Simulation summary

Within rev-vdW-DF2, adsorbed SiH3 on the silicon-terminated (111) surface of NiSi2 already bearing 7.8 CO per square nanometer (1.15 nm² cell) (remark: the layer has a lower arrangement that the search missed; the layer is metastable) is found to have a net Bader charge of the adsorbate of 0.16 e, a change in surface work function after adsorption of 0.05 eV and a harmonic ν_max of the adsorbate of 2182 1/cm.
the aqueous cleavage of the Ge-Ge bond of Ge(OGeH3)3-GeH3 (a cluster model of germanium under its native oxide) by F⁻ (3 further explicit waters, etchant at 1 mol/L, associative path) was studied in LC-ωPBE-D3(BJ)/SMD//B3LYP-D4 (remark: this method missed its lab check; rough, as its top isn't a saddle; ωB97M-V's barriers for Ge and SiGe are far above those from measured etch rates), where its effective activation Gibbs energy at 25 °C (maximum rise above the lowest preceding minimum, reactants included) equals 155.0 kJ/mol and its per-bond log10 TST rate (rate in s⁻¹) for 1 M etchant at T = 25 °C equals -14.4.
Within r²SCAN+rVV10, a free-standing Hf0.5Zr0.5O2 slab (parent phase: tetragonal P42/nmc, orientation: (110), cation layers: 6) (indexed on a 3.6 × 3.6 × 5.2 Å cell, Hf and Zr in alternate planes, with 2 × (O added as a peroxide) on each face per 26 Å² cell) (remark: not checked against measurements; only metastable; rough) is found to have a triplet energy relative to the singlet of 3.2 eV.
Mg incorporated on the Ta sublattice (Mg(Ta)) in hexagonal TaB2 (space group #191) was studied in DFT-r2SCAN, where its partial charge on magnesium from Bader analysis equals 1.70 e, its Mg site moment, m(Mg) equals 0 Bohr magnetons, its defect relaxation volume equals -0.4 Å^3, its minimum Mg-B distance equals 2.42 Å and its minimum Mg-Ta distance equals 3.09 Å.
W incorporated on the Si sublattice (W(Si)) in zincblende SiGe (an ordered alloy, charge 0, spin 1, about Td symmetry, nucleus: Ge with 3 Si at 2.40 Å and 1 W at 2.49 Å, 2.49 Å from the atom with the most spin, mean of 4 alike) was studied in DD-PBE0 on HSE06 geometries, where its spin density integrated over the atom's Voronoi cell equals 0.017 electrons.
A Cd–Ga defect pair (Cd(Ga)–Ga(i)) in wurtzite GaN (space group #186) (charge +1, spin 1/2, about Cs symmetry, nucleus: N with 4 Ga at 1.94 to 1.97 Å, 2.79 Å from the atom with the most spin) was studied in DFT-HSE06 (remark: this charge is never the stable one), where its isotropic ¹⁴N hfcc equals 29.0 MHz, its dipolar hyperfine coupling T of ¹⁴N (A∥ = A_iso + 2T) equals 3.01 MHz, its ¹⁴N nuclear quadrupole coupling constant equals 0.63 MHz, its η_EFG equals 0.56, its spin density integrated over the atom's Voronoi cell equals 0.065 electrons and its local s-channel spin population (PAW-sphere projection) equals 0.010 electrons.
Within DFT-HSE06, a Ti–vacancy defect pair (Ti(Si)–Vac(N)) in β-Si3N4 (space group #176) (on the N site with 3 Si neighbours at a mean 1.74 Å, net spin 1 μB at charge -2 and 2 μB at charge -3) (remark: the spin is unsure; such energies were too low in their lab check) is found to have an E_opt (vertical), electron photoionization to the conduction band from charge -3 of 0.91 eV and a vertical transition energy for radiative hole capture, initial charge state -3 of 4.86 eV.
Within DFT-HSE06, a Mg–N defect pair (Mg(Al)–N(O)) in theta-Al2O3 (space group #12) (charge +1, spin 1/2, on the O site with 3 Al at a mean 1.83 Å and the Al site with 6 O at a mean 1.93 Å, about C1 symmetry, nucleus: Al with 3 O at 1.72 to 1.76 Å and 1 N at 1.91 Å, 1.91 Å from the atom with the most spin) (remark: the isotropic part lacks core polarization) is found to have a ²⁷Al isotropic hyperfine coupling constant of -24.7 MHz and a ²⁷Al anisotropic hyperfine constant b (A∥ = a + 2b) of 1.38 MHz.
An added Ge atom in CoSi2 (space group Fm-3m) (having taken the site of one Co, which it pushed off) was studied in DFT-r2SCAN (remark: probably only metastable against splitting into two defects), where its Ge offset from the closest perfect-lattice Co site equals 0.06 Å.
Within DLPNO-CCSD(T)/CBS//B3LYP-D4 plus ωB97M-V/SMD solvation, the aqueous cleavage of the Si-O bond of Si(OH)2F-OH by HO2⁻ (keeping its O-O bond) (3 further explicit waters, etchant at 1 mol/L, associative path) (remark: this method missed its lab check; the change with temperature is unreliable) is found to have a per-bond log10 TST rate (rate in s⁻¹) for 1 M etchant at T = 80 °C of 3.6.
Bi-substituted Si3Ge (P-4m2, 1.04% of Si atoms replaced, dopant density 3.8×10²⁰ cm⁻³) (ordered alloy, periodic array of neutral dopants, site beside 2 Si and 2 Ge, at the undoped r2SCAN lattice, site symmetry mm2, no spin-orbit coupling) was studied in DFT-r2SCAN (remark: the same calculation in HSE06 missed its lab check; another form is close in energy, and other methods may prefer it; the sampled k-points may miss some valleys), where its Fermi energy measured from the top of the valence band equals 0.826 eV, its optical effective mass of the conduction electrons equals 0.447 mₑ and its unscreened plasma frequency equals 1.08 eV.
Within DD-PBE0, H interstitial in amorphous In-Sn-O (In:Sn = 5:1) (155-atom sample no. 6, Fermi level at the conduction band minimum, against ½H2) (remark: a learned potential made the glass; the activation energy is too high, to judge by measurements on In-Ga-Zn oxides) is found to have an E_f + Em (lowest formation energy, long-range migration barrier), q = +1 of -0.19 eV.
A Ga atom (neighbours O at 1.85, 1.89, 2.00 and 2.04 Å; H at 1.60 Å; nearest metal Ga at 2.92 Å; 1.6 Å from the defect) at an O vacancy with one H 4.1 Å away (charge +1; as H on metal; the missing O was bonded to 3 Ga; the metals nearest to the vacant site are Ga at 2.2 Å, Ga at 2.6 Å, Ga at 2.9 Å, Ga at 3.1 Å and Ga at 3.1 Å) in a-In-Ga-O (cation ratio In:Ga = 1:5) was studied in DFT-r2SCAN (remark: not checked against measurements; a learned potential made the glass; without the cell's charged background, about 0.2 eV higher per unit of positive charge; with the core hole its sign may differ), where its initial-state Ga 1s core-level binding energy shift relative to the Ga average in the defect-free film equals -0.17 eV and its Ga 1s binding energy shift without final-state effects, relative to the same atom in the absence of the defect equals -0.65 eV.
Within DFT-r2SCAN, a Ga atom (with a share of the trapped electrons; neighbours O at 1.87, 1.97 and 1.99 Å; nearest metal Ga at 2.67 Å; 1.71 Å from the defect) at an O vacancy (charge 0; the missing O was bonded to 3 Ga; nearest metals Ga at 1.6 Å, Ga at 1.7 Å, Ga at 2.3 Å, Ga at 2.9 Å and Ga at 3.1 Å) in a-In-Ga-O (cation ratio In:Ga = 1:2) (remark: not checked against measurements; a learned potential made the glass; with the core hole its sign may differ) is found to have an initial-state Ga 1s core-level binding energy shift relative to the Ga average in the defect-free film of 0.25 eV and a Ga 1s binding energy shift without final-state effects, relative to the same atom in the absence of the defect of 0.05 eV.
Within DFT-r2SCAN, an O atom (bonded to 3 In and 1 Ga; 3.25 Å from the defect) at interstitial H (charge -1; as a hydroxyl; nearest metals In at 2.6 Å, In at 2.8 Å, In at 2.8 Å, In at 2.8 Å and Ga at 2.8 Å) in a-In-Ga-O (cation ratio In:Ga = 2:1) (remark: such values missed their lab check; a learned potential made the glass; metals trap two of the electrons, and in HSE06 such forms are almost never as stable as charge +1; includes a lasting rearrangement of the glass) is found to have a ¹⁷O quadrupolar coupling constant C_Q of -1.99 MHz and a quadrupolar asymmetry of 0.36.
Within RPBE//r²SCAN+rVV10, the reaction Zr* + 4 F* + PEt3(g) → ZrF4(PEt3)(g) at the added Zr atom (originally bonded to 6 F) on (100) surface of β-ZrF4 with one ZrF4 unit added (1.54 nm² cell) (remark: not checked against measurements) is found to have a ΔE_rxn per atom removed (overall reaction) of -0.71 eV.